Calculated properties

Compound  Case  Theory  Remark  Result
α-cristobalite SiO2(101) with 4.9 single silanols per nm²  reaction O-H* + Si(nPr)Cl3 → O-Si(nPr)Cl2* + HCl (first ligand exchange), 1.63 nm² cell  transition-state theory on rev-vdW-DF2//r²SCAN+rVV10  r2SCAN+rVV10 missed its lab check on barriers; a higher saddle may lie on the way  log10[k(300 °C)/s⁻¹], starting from the adsorbed state 3.9; log10[k(400 °C)/s⁻¹], starting from the adsorbed state 5.0
otherwise H-covered Si(110)  reaction Ge2H6(g) → Ge2H5* + H* (dissociative adsorption) at two bonded surface atoms (bare Si and bare Si), 1.25 nm² cell  transition-state theory on HSE06-D3(BJ)//r²SCAN+rVV10  r2SCAN+rVV10 missed its lab check on barriers  log10[k(800 °C)/s⁻¹], starting from the adsorbed state 11.0; log10[k(1000 °C)/s⁻¹], starting from the adsorbed state 11.3
otherwise H-covered Si(001) with a (2×1) reconstruction  reaction SbH3(g) → SbH2* + H* (dissociative adsorption; SbH2 goes to the Ge atom and H to the Si atom) at the two atoms of one dimer (bare Si and bare Ge), 2.36 nm² slab cell  transition-state theory on ωB97M-V//r²SCAN+rVV10 with a CCSD(T) cluster correction  r2SCAN+rVV10 missed its lab check on barriers  log10[k(800 °C)/s⁻¹], starting from the adsorbed state 10.0; log10[k(1000 °C)/s⁻¹], starting from the adsorbed state 10.3
(0001) surface of β-Si3N4 covered by 6.0 NH2 and 6.0 NH per nm²  reaction N-H* + SiH2(NHtBu)2 → N-SiH2(NHtBu)* + tBuNH2 (first ligand exchange), 1.50 nm² slab cell  transition-state theory on ωB97M-V//r²SCAN+rVV10 with a CCSD(T) cluster correction  r2SCAN+rVV10 missed its lab check on barriers  log10[k(100 °C)/s⁻¹], starting from the adsorbed state -7.9; log10[k(200 °C)/s⁻¹], starting from the adsorbed state -3.6; log10[k(300 °C)/s⁻¹], starting from the adsorbed state -0.9; log10[k(400 °C)/s⁻¹], starting from the adsorbed state 1.1